With PBEsol, we obtain for the neutral vanadium vacancy in TiVO3 (No. 155) (40-atom supercell, elemental reference states) (remark: doubtful) a formation energy of 1.75 eV.

With PET-OMat-S (machine-learned potential), we obtain for the neutral Br vacancy in TlCdSbBr6 (No. 149) (27-atom supercell, elemental reference states) a formation energy of 2.17 eV.

Calculations on a neutral Zr-on-Pd antisite in Zr6PtPd (Pm-3) (32-atom cell, from the pure elements) with PET-MAD-S 1.6 (machine-learned potential) yield a formation energy of 1.60 eV.

With PBEsol, we obtain for neutral C in an interstitial position in Nb5Pd2 (No. 139) (niobium-rich, 35 atoms/cell) a formation energy of -0.42 eV.

With HSE06, we obtain for a neutral H interstitial in Co2AuTe4 (I41/amd) (28-atom cell, from the pure elements) (remark: doubtful: it includes the strain energy of another functional's geometry) a formation energy of 0.75 eV.

Calculations on the neutral Sn vacancy in Zr2Ni2Sn (No. 136) (40-atom supercell, elemental reference states) with r²SCAN+rVV10 (remark: doubtful: it includes the strain energy of another functional's geometry) yield a formation energy of 3.73 eV.

Calculations on a neutral Ge-on-Si antisite defect (site 3 of 5) in VW2GeSi5 (No. 107) (36-atom supercell, elemental reference states) with MACE-MPA-0 (machine-learned potential) yield a formation energy of 0.81 eV.

With PBEsol, we obtain for the neutral Zn vacancy (next to 3 S and 1 Te) in Mg2Zn4S5Te (No. 143) (36-atom supercell, elemental reference states) a formation energy of 3.67 eV.

With N12, we obtain for the neutral Sc vacancy in Y2ScZn (No. 99) (32-atom supercell, elemental reference states) (remark: doubtful: it includes the strain energy of another functional's geometry) a formation energy of 2.21 eV.

With SevenNet-l3i5+D3(BJ) (machine-learned potential), we obtain for a neutral As-on-In antisite (site 1 of 6) in In8P7As (Amm2) (32-atom cell, from the pure elements) a formation energy of 1.28 eV.

With HSE06, we obtain for a neutral Zr-on-Ti antisite in ZrTiPt2Si2 (P-4m2) (48-atom cell, from the pure elements) a formation energy of -0.33 eV.

Calculations on the neutral Ir vacancy (site 2 of 2) in Ir3B2 (No. 43) (boron-rich, 30 atoms/cell) with PBEsol yield a formation energy of 1.91 eV.

Calculations on the neutral Rb vacancy (next to 1 Au and 5 Br) in Rb4AuBr3 (No. 65) (32-atom supercell, elemental reference states) with PBEsol yield a formation energy of 4.25 eV.

Calculations on the neutral Sb vacancy (site 2 of 2) in ordered Ca4Sb2.5P0.5 (No. 82) (28-atom supercell, elemental reference states) with GAM (remark: doubtful: it includes the strain energy of another functional's geometry) yield a formation energy of 0.83 eV.

With MACE-MPA-0 (machine-learned potential), we obtain for the neutral C vacancy (site 3 of 3) in ordered Hf0.2Zr0.8C (No. 12) (30-atom supercell, elemental reference states) a formation energy of 1.04 eV.

Calculations on a neutral Mg-on-P antisite defect in a sheet of CaMgP2Se6 (30-atom supercell, elemental reference states) with MACE-MPA-0 (machine-learned potential) yield a formation energy of 0.86 eV.